Calculated properties

PBEsol+D3(BJ) run on Ga5AlSb6 (No. 25), O_i^×, supercell size: 24 atoms, reference: pure elements (remark: doubtful: it includes the strain energy of another functional's geometry) finished: formation energy = -2.3 eV
r2SCAN+D3(BJ)-ATM run on ordered In0.25Ga0.75Sb (No. 6), V_Ga^× (site 2 of 3), supercell size: 32 atoms, reference: pure elements (remark: doubtful: it includes the strain energy of another functional's geometry) finished: formation energy = 2.5 eV